Simulation summary

crystal & space group & case & functional & result \\
\hline
stannite Cu2ZnGeS4 & I-42m & - & r2SCAN & minimum surface energy among terminations of the (001) plane 0.491 J m-2 \\
tetragonal YC2 & I4/mmm & face: (0 0 1) & r2SCAN & minimum surface energy among terminations of the (001) plane 1.16 J m-2; (001) work function for the energetically most favorable termination 4.22 eV \\
CaHgO$_2$ & No. 166 & face: (0 0 1) & r2SCAN & minimum surface energy among terminations of the (001) plane 1.50 J m-2 \\
YGG garnet & - & face: (0 0 1) & PBEsol & minimum surface energy among terminations of the (001) plane 1.342 J m-2 \\
K2NiF4-type dibarium stannate & - & - & r2SCAN+rVV10 & minimum surface energy among terminations of the (001) plane 0.697 J m-2 \\
MgS & F-43m & - & r2SCAN & minimum surface energy among terminations of the (001) plane 1.122 J m-2 \\
AgHg$_2$GaS$_4$ & No. 121 & - & r2SCAN+rVV10 & minimum surface energy among terminations of the (001) plane 0.306 J m-2 \\
LaNi2Ge2 & I4/mmm & face: (0 0 1) & r2SCAN & minimum surface energy among terminations of the (001) plane 0.87 J m-2; (001) work function for the energetically most favorable termination 2.26 eV \\
Ba$_4$GeAs$_4$ & No. 218 & face: (0 0 1) & r2SCAN & minimum surface energy among terminations of the (001) plane 0.413 J m-2 \\
alpha-MnMoO4 & C2/m & face: (0 0 1) & r2SCAN & minimum surface energy among terminations of the (001) plane 0.40 J m-2 \\
Sc$_2$InS & No. 194 & face: (0 0 1) & r2SCAN & minimum surface energy among terminations of the (001) plane 1.25 J m-2; (001) work function for the energetically most favorable termination 4.06 eV \\
chalcopyrite cadmium tin diphosphide & - & - & r2SCAN+rVV10 & minimum surface energy among terminations of the (001) plane 0.827 J m-2 \\